strontium gold oxide (Sr₂AuO₃) (C2/m) | the study of doping limits (r2SCAN, against HSE06's band edges) | p-type doping limit above the valence-band top: -0.38 eV | n-type doping limit below the conduction-band bottom: 1.81 eV
AgMg6ScS8 (Fm-3m) | the study of doping limits (r2SCAN, against HSE06's band edges) | p-type doping limit above the valence-band top: 1.10 eV | n-type doping limit below the conduction-band bottom: 1.89 eV | lower doping limit: 1.10 eV
ScSbO₄ (I4₁md) | the study of doping limits (r2SCAN, against HSE06's band edges) | p-type doping limit above the valence-band top: 1.94 eV | n-type doping limit below the conduction-band bottom: -0.17 eV
chalcopyrite CuBSe₂ | the study of doping limits (r2SCAN+rVV10, against HSE06's band edges) | p-type doping limit above the valence-band top: -1.02 eV | n-type doping limit below the conduction-band bottom: 1.83 eV
Y₄PoTe₅ (Fdd2) | the study of doping limits (r2SCAN+rVV10, against HSE06's band edges) | p-type doping limit above the valence-band top: 0.28 eV | n-type doping limit below the conduction-band bottom: -0.89 eV
magnesium gallium aluminum oxide (MgGaAlO₄) (P4₁22) | the study of doping limits (r2SCAN, against HSE06's band edges) | p-type doping limit above the valence-band top: 2.19 eV
BaSr₂Be₂O₃TeSe (R3) | the study of doping limits (r2SCAN, against HSE06's band edges) | p-type doping limit above the valence-band top: 0.02 eV | n-type doping limit below the conduction-band bottom: -0.66 eV
ordered Ca₂Ge₀.₅Si₀.₅ (Pmc2₁) | the study of doping limits (r2SCAN+rVV10, against HSE06's band edges) | p-type doping limit above the valence-band top: -0.42 eV | n-type doping limit below the conduction-band bottom: -0.67 eV